* Pa2RhC2 (#139): r2SCAN meta-GGA average net Bader charge per Pa atom 1.99 e, average net Bader charge per Rh atom -0.67 e, average net Bader charge per C atom -1.66 e
* Ba2Sr2Au (#123): r2SCAN meta-GGA average net Bader charge per Ba atom 0.49 e, average net Bader charge per Sr atom 0.65 e, average net Bader charge per Au atom -2.28 e
* C6H10N2Na2O10S2Zn (#14): r²SCAN+rVV10 average net Bader charge per S atom 3.35 e
* RbNaGeF6 (#149): r2SCAN meta-GGA average net Bader charge per Rb atom 0.94 e, average net Bader charge per Na atom 0.91 e, average net Bader charge per Ge atom 2.79 e, average net Bader charge per F atom -0.77 e
* SnV3S6 (P6322): r2SCAN meta-GGA average net Bader charge per Sn atom 1.19 e, average net Bader charge per V atom 1.46 e, average net Bader charge per S atom -0.93 e
* GaGeI3 (#63): r²SCAN+rVV10 average net Bader charge per Ga atom 0.59 e, average net Bader charge per Ge atom 0.75 e, average net Bader charge per I atom -0.45 e
* K2TiO2Se (C2/c): r2SCAN meta-GGA average net Bader charge per K atom 0.82 e, average net Bader charge per Ti atom 2.13 e, average net Bader charge per O atom -1.25 e, average net Bader charge per Se atom -1.27 e
* BaRu2Ge2 (#70): r2SCAN meta-GGA average net Bader charge per Ba atom 1.33 e, average net Bader charge per Ru atom -0.57 e, average net Bader charge per Ge atom -0.10 e